1. β-Ga2O3 (C2/m), Au on Ga's site, on the Ga site with 6 O neighbours at a mean 2.00 Å, net spin 0 μB at charge +2 and 1 μB at charge +1: HSE06 (remark: such values missed their lab check) emission linewidth at 0 K for electron capture by the +2 charge state 0.55 eV
2. interstitial oxygen close to the interface of o-Hf₀.₅Zr₀.₅O₂(100) with amorphous SiO₂, 0.4 Å into the orthorhombic Hf0.5Zr0.5O2 from interface 1, bonded to 1 Hf + 2 O at charge +2, bonded to 1 Hf + 1 Si + 1 Zr at charge -2, Fermi level at the VBM of orthorhombic Hf0.5Zr0.5O2, against O2 molecules: HISS (remark: one site in one model; the defect moves or rebonds away from this site; not checked against measurements) formation energy for a defect charge of 0 1.17 eV, formation energy for a defect charge of -1 4.31 eV, formation energy for a defect charge of -2 6.49 eV
3. sapphire (Al₂O₃), carbon substituting for oxygen neighboring yttrium substituting for aluminum, charge 0, spin 1, about C1 symmetry, nucleus: Al with 5 O at 1.86 to 1.99 Å and 1 C at 1.96 Å, 1.96 Å from the atom with the most spin: PBEsol on HSE06 geometries ²⁷Al nuclear quadrupole coupling constant (NQCC) -8.82 MHz, spin-up minus spin-down electron count in the atom's Voronoi cell 0.045 electrons
4. fluorine-terminated m-HfO₂(1̄11) with a F surface density of 18.3 nm⁻², reaction Hf(OiPr)2* + 2 F* → Hf vacancy + HfF2(OiPr)2(g) at a top Hf atom (originally bonded to 6 F; already out on the surface, 6.3 Å from its lattice site), in a rebuilt form of the surface, 1.31 nm² cell: HSE06-D3(BJ)//r²SCAN+rVV10 (remark: not checked against measurements; includes a rearrangement of the surface; the surface has many rebuilt forms, and lower ones may exist; the surface is metastable, as it has a lower form) E_des(etch product) 3.22 eV